Compound  Case  Theory  Remark  Ea from the adsorbed reactant [eV]
reaction Ru(chd)* → Ru* + chd* on Ru(10-11)  chd: 1,3-cyclohexadiene  RPBE//rev-vdW-DF2  DFT didn't follow the whole path  1.32